Computed values

Q: What does HSE06 hybrid DFT give for a NbCo₆Al₅(010) slab (#65) (12.2 Å thick) (remark: doubtful: it includes the strain energy of another functional's geometry)?
A: The surface energy is 1.97 J/m².

Q: What does EAM (force field) give for the (010) surface of AgCu5 (Cmmm) (21.9 Å film)?
A: The surface energy is 1.48 J/m².

Q: What does PET-MAD-S 1.6 (machine-learned potential) give for a BaSrTe₂(112̄0) slab (#160) (11.7 Å thick)?
A: The surface energy is 0.57 J/m².

Q: What does vdW-DF-C09 give for a SrPd₂InSn(100) slab (#129) (7.0 Å thick) (remark: doubtful: it includes the strain energy of another functional's geometry)?
A: The surface energy is 1.12 J/m².

Task: estimate the HISS result for a MoPt₃Cu₂(101) slab (#123) (10.7 Å thick) (remark: doubtful: it includes the strain energy of another functional's geometry).
Answer: surface energy 2.22 J/m²

Q: What does SevenNet-l3i5 (machine-learned potential) give for an Au₃O₄(010) slab (#14) (13.6 Å thick)?
A: The surface energy is 0.49 J/m².

Q: What does PET-OMAD-S (machine-learned potential) give for a CdHgS₂(112̄0) slab (#160) (4.1 Å thick)?
A: The surface energy is 0.27 J/m².

Q: What does DFT (PBEsol) give for a Zr₃RhN(110) slab (#63) (6.2 Å thick)?
A: The surface energy is 2.12 J/m².